According to r2SCAN+rVV10, the Zr-terminated SrZrO3(101)/Ir(111) interface (remark: this method failed a lab check: a work of adhesion's change between two substrates) has an interfacial cleavage energy of 1.53 J m-2, an interfacial work of adhesion (bounded above by 2γ of the metal) of 1.53 J m-2 and a θ_c of 118 degrees.

At the r2SCAN+rVV10 level, Ca2ZnN2(001) [I4/mmm] on a BaTiO3(100) [Amm2] substrate shows a work of separation (WoS) of 1.53 J m-2, a minimum interfacial distance of 1.90 angstrom and an interfacial dipole energy of -3.17 eV.

According to r2SCAN+rVV10, PtCoO2(01-12) [R-3m] on a NbBO4(100) [I41/amd] substrate (remark: this method failed a lab check: work of separation) has a work of separation (WoS) of 1.10 J m-2.

At the r2SCAN+rVV10 level, Fe(110) [Im-3m] on a CdSnAs2(110) [I-42d] substrate (remark: this method failed a lab check: work of separation) shows a work of separation (WoS) of 2.29 J m-2.

According to r2SCAN+rVV10, PtSi(101) [Pnma] on a SrAl4O7(110) [C2/c] substrate (remark: this method failed a lab check: work of separation) has a work of separation (WoS) of 1.54 J m-2.

According to r2SCAN+rVV10, Pm-3m SrHg(111) on P63/mmc Pt2B(0001) has a work of separation (WoS) of 2.45 J m-2, a minimum interfacial distance of 2.82 angstrom and a Φ(SrHg) − Φ(Pt2B) of -2.44 eV.

At the r2SCAN+rVV10 level, Mg(10-10) [P63/mmc] on an YSi2(103) [I41/amd] substrate shows a work of separation (WoS) of 1.37 J m-2, a minimum interfacial distance of 2.56 angstrom and a Φ(Mg) − Φ(YSi2) of -0.69 eV.

At the r2SCAN+rVV10 level, Cmcm Sr3Sn2O7(100) on P21/c La2Si2O7(001) shows a work of separation (WoS) of 0.93 J m-2, a minimum interfacial distance of 1.89 angstrom and an interfacial dipole energy of -1.52 eV.